Calculated properties

- Ti [P63/mmc], interstitial C, under 1 bar each of CH4 and H2, if no compound forms: r2SCAN+rVV10 on rescaled r2SCAN geometries (remark: the same calculation in r2SCAN missed its lab check on heats of solution; beyond the dilute limit, so only a formal value) log10 of the solubility in C atoms per host atom (100 °C) 20.2, log10 of the solubility in C atoms per host atom (400 °C) 13.5, log10 of the solubility in C atoms per host atom (800 °C) 10.7
- TiSi [Pnma], C interstitial defect, CH$_4$/H$_2$ atmosphere at 1 bar per gas, in the absence of compound formation: PBEsol on rescaled r2SCAN geometries (remark: not checked against measurements) log10 of the solubility in C atoms per host atom (100 °C) -28.1, log10 of the solubility in C atoms per host atom (400 °C) -13.2, log10 of the solubility in C atoms per host atom (800 °C) -6.1